When the etch step (*Si)GeH3 + H2O(g) → *SiH + GeH3(OH)(g) (H2O breaking the last Ge-Si back bond) on Si(111) surface with each topmost Si atom bonded to one H atom (1.15 nm² cell) is calculated with HSE06-D3(BJ)//r2SCAN+rVV10 (remark: not checked against measurements), the adsorption energy before reaction (negative if bound) is -0.12 eV, the reaction energy (from the separated reactants to the separated products) is 0.58 eV, the reaction energy (from the separated reactants to the adsorbed products, before desorption) is 0.32 eV and the desorption energy of the gaseous product is 0.26 eV.
When the etch step (*O)3SiH + HCl(g) → (*O)3SiCl + H2(g) (HCl replacing H) on α-cristobalite SiO₂(101) at a single-silanol coverage of 4.9 groups/nm² (1.63 nm² cell) is calculated with RPBE//r2SCAN+rVV10 (remark: not checked against measurements), the adsorption energy before reaction (negative if bound) is -0.17 eV, the reaction energy (from the separated reactants to the separated products) is -0.68 eV, the reaction energy (from the separated reactants to the adsorbed products, before desorption) is -0.65 eV and the desorption energy of the gaseous product is -0.03 eV.
When the reaction Mg(C5H5)2(g) → MgC5H5* + C5H5* (dissociative adsorption; MgC5H5 goes to the P atom and C5H5 to the In atom) at two bonded surface atoms (bare In and bare P) on clean InP (110) facet (1.47 nm² cell) is calculated with rev-vdW-DF2//r2SCAN+rVV10 (remark: not checked against measurements), the adsorption energy before reaction (negative if bound) is -1.02 eV and the reaction energy (from the separated reactants to the product) is -0.76 eV.
We ran rev-vdW-DF2//r2SCAN+rVV10 on the etch step F2(g) → F (on a further Ge and a further Si) + F (on the site's own Si), with the surface's Ge-Si parted (the first reaction of F2 near the Si-Ge dimer bond of (*Ge)2(*GeF)SiF) on Si₀.₅Ge₀.₅(100) 2×1 with a single F bonded to each dimer atom (at a site where one Ge atom starts bonded to F at 1.74, Si at 2.40, Si at 2.41, Si at 2.46 Å, 1.22 nm² cell) (remark: not checked against measurements; one random arrangement of the alloy) and found that its adsorption energy before reaction (negative if bound) is -0.13 eV and its reaction energy (from the separated reactants to the product) is -6.68 eV.